According to harmonic transition-state theory on RPBE//rev-vdW-DF2, the reaction Al(C2H5)2(EtCp)* → Al(C2H5)(EtCp)* + C2H5* on Al/Ru-terminated RuAl(110) has a log10 of the reaction probability per collision from the gas (300 °C) of -3.0.
At the r2SCAN+rVV10 level, hafnium disulphide (HfS2) in P-3m1 (1T, (0001)[-1100] shear deformation, relaxed-stress conditions for all other components) (remark: this method missed its lab check; the indices depend on the axes' setting, which may be turned 180° about c from the usual one) shows an ideal shear strength (first peak of the true stress) of 0.91 GPa and a ratio of the ideal strength to the shear modulus of 0.089.
According to PBEsol, the band of the O-C stretch of CH3 bonded to O (mixed with the Si-O stretch of O bonded to C and Si; the higher in wavenumber of 2 such; one mode per cell) at the reacting site after the step O-H* + SiPh(OMe)3 → O-SiPh(OMe)2* + MeOH on a-SiO2 (4.1 OH/nm²) (1.5 nm² supercell) (remark: not checked against measurements; one small patch, and a learned potential made the glass; the product may have lower forms) has an infrared intensity (per cell, field normal to the surface) of 26 km/mol.
According to a collision-limit estimate on r2SCAN-D4//PBE0-D3(BJ) with Lindemann falloff, the gas-phase reaction HfI3 → HfI2 + I (remark: not checked against measurements) has a log10 of an upper bound on the rate constant in s⁻¹ (300 °C, in 100 Pa of N2) of -19.5.
According to HSE06, an O vacancy with added 2 H near the interface of Al2O3 on GaN(0001) (2.7 Å into the amorphous Al2O3 from interface 1, the Ga face, (0001), of GaN against Al2O3) (remark: one site in one model; includes a wider rearrangement of the stack; a lower structure may be missing; not checked against measurements) has a binding energy (positive if bound) relative to 2 separate atoms of interstitial H 5.1 Å into the amorphous Al2O3 (Fermi level at mid-gap of GaN) of -3.63 eV and a binding energy (positive if bound) relative to 2 separate atoms of interstitial H 5.1 Å into the amorphous Al2O3 (Fermi level at the CBM of GaN) of 1.07 eV.
According to r2SCAN, an O atom (bonded to 3 In; to 3 In and 1 Ga without the defect; 2.59 Å from the defect) at interstitial H (charge -1; as a hydroxyl; nearest metals Ga at 2.3 Å, In at 2.5 Å, In at 2.5 Å, In at 2.8 Å and Ga at 3.1 Å) in a-InGaO (In:Ga = 1:2) (remark: not checked against measurements; a learned potential made the glass; metals trap two of the electrons, and in HSE06 such forms are almost never as stable as charge +1; includes a lasting rearrangement of the glass; without the cell's charged background, about 0.2 eV higher per unit of positive charge; with the core hole its sign may differ) has an initial-state O 1s binding-energy shift (relative to its element's mean in the defect-free film) of -0.64 eV and an initial-state O 1s binding-energy shift (relative to the same atom without the defect) of -1.08 eV.
At the r2SCAN+rVV10 level, the band of the Al-O stretch of O bonded to two Al and Ru (mixed with the bend of CH bonded to two C and Ru; one mode per cell) at the reacting site after the step O-H* + Ru(EtCp)2 → O-Ru(EtCp)* + EtCpH on hydroxyl-covered (0001) face of alpha-Al2O3 with 15.3 bridged OH groups/nm² (1.4 nm² supercell) (remark: the product may have lower forms) shows a mean length of the stretching bonds of 1.772 Å, a Cartesian force constant between the bond's two atoms (along the bond) of 13.2 eV/Å² and a share of the named motion in the band of 34 %.
At the HSE06-D3(BJ)//r2SCAN+rVV10 level, the reaction SiH2Cl* → SiH2* + Cl* (decomposition of an adsorbed fragment; the group's Cl moves to a surface Si atom that is three or more bonds from its site, and its Si atom bonds to a surface Si atom that is two bonds from its site) at the two atoms of one dimer (Si-SiH2Cl and Si-Cl) on otherwise clean Si(001)-2×1 under +1.5% in-plane strain (surface cell area 2.44 nm²) (remark: not checked against measurements; the reference surface relaxed to a lower form) shows a reaction energy (to the product, at the best site found) of -0.69 eV.